PBE gives the neutral v_Ni defect in L10 NiZn (periodic cell with 32 atoms) a mean outward shift of the defect site's first shell of neighbours of -0.018 Å and a largest shift of a host atom of 0.056 Å.

PBE gives Ti₂RuAl [P4/mmm] a density of states within about 0.2 eV of the Fermi level of 0.950 states/eV per atom and a mean Fermi velocity of 2.279 10⁵ m/s.